At the G0W0@ωB97X-D3(BJ)//ωB97X-D3(BJ) level, gaseous Fe(CO)3(PH3) (name: tricarbonyl(phosphine)iron) (remark: not checked against measurements; a ground state's spin is unsure) shows an ionization energy of occupied level 13, counted from the highest, degenerate levels grouped of 15.5 eV, an ionization energy of occupied level 14, counted from the highest, degenerate levels grouped of 15.8 eV, an ionization energy of occupied level 15, counted from the highest, degenerate levels grouped of 18.3 eV, an ionization energy of occupied level 16, counted from the highest, degenerate levels grouped of 18.7 eV, an ionization energy of occupied level 17, counted from the highest, degenerate levels grouped of 22.1 eV and an ionization energy of occupied level 18, counted from the highest, degenerate levels grouped of 34.2 eV.
According to G0W0@ωB97X-D3(BJ)//ωB97X-D3(BJ), gaseous ReOCl3 (name: trichlorooxorhenium) (remark: not checked against measurements) has an ionization energy of occupied level 13, counted from the highest, degenerate levels grouped of 15.5 eV, an ionization energy of occupied level 14, counted from the highest, degenerate levels grouped of 25.5 eV and an ionization energy of occupied level 15, counted from the highest, degenerate levels grouped of 29.9 eV.